First-principles data

## polar orthorhombic (space group No. 29) Hf0.5Zr0.5O2 co-substituted with Y (6.25% of cation sites) and Ce (3.12% of cation sites) plus compensating O-site vacancies (1.56% of O sites), stress-free, one Zr15Hf14Y2CeO63 SQS, most favourable unconstrained ferroelectric reversal path identified in a cell of 32 f.u.
r2SCAN results
remark: not checked against measurements
switching barrier: 35.1 meV per formula unit

## amorphous InGaZnO4 (cooled at 3 K/ps), O atom (bonded to 4 In and 1 Zn at 2.14 to 2.42 Å), defect-free, quenched sample 4
LAK on r²SCAN geometries results
remark: such values missed their lab check; a learned potential made the glass
quadrupole coupling C_Q of ¹⁷O: -2.21 MHz